Calculated properties

Task: estimate the r2SCAN-L result for Al substituting for Cd (site 1 of 3) in MgCd3Hg3S7 (P1) (1 in 6) (remark: doubtful: it includes the strain energy of another functional's geometry).
Answer: substitution energy E_sub -0.59 eV

Q: What does HSE06+D3 give for a sheet of InGaSe2 (C2/m) (2 layers)?
A: The ionization potential is 6.09 eV.

Q: What does PBEsol give for BaNiAuP (P4/nmm)?
A: The calculated band gap is 0.00 eV.

Task: estimate the vdW-DF-C09 result for Bi substituting for Si in La2SiO5 (P21/c) (1 in 4).
Answer: total magnetization of the cell 1 μB and largest atomic spin magnetic moment 0.341 μB

Task: estimate the N12 result for a (110) film of MgMnAu2 (about 9 Å thick, with Cd for the outermost Mg) (remark: doubtful).
Answer: DOS spin polarization near EF -31.34 %

Task: estimate the PBEsol result for the (101) facet of Co2PdNi2 (I4/mmm) (10.0 Å film).
Answer: electronic density of states near the Fermi level (within about 0.2 eV) 1.189 states/eV per atom, DOS spin polarization near EF -73.84 % and largest atomic spin magnetic moment 1.973 μB

Q: What does PET-OMat-S (machine-learned potential) give for the (110) facet of TiVZn4 (P4/mmm) (3.8 Å film)?
A: The surface energy is 1.33 J/m^2.

Task: estimate the vdW-DF2 result for neutral Zr on the Ir site (4-fold site) in Zr2Ir3PtSi4 (P-4m2) (40-atom cell).
Answer: electronic density of states near the Fermi level (within about 0.4 eV) 0.389 states/eV per atom

Task: estimate the HSE06 result for Rb2RhF6 (P-3m1).
Answer: largest atomic spin magnetic moment 0.699 μB

Q: What does vdW-DF2 give for the (110) surface of HfZrCoNi (Amm2) (5.0 Å film) (remark: doubtful: it includes the strain energy of another functional's geometry)?
A: The surface energy is 1.57 J/m^2.

Task: estimate the PBEsol result for Ta3WMo2 (P4/mmm).
Answer: electronic density of states near the Fermi level (within about 0.2 eV) 0.679 states/eV per atom

Task: estimate the TASK result for a (110) film of Ba2AuP (about 8 Å thick (on the ordered crystal's own axes), with As for the outermost P).
Answer: ionization potential 2.63 eV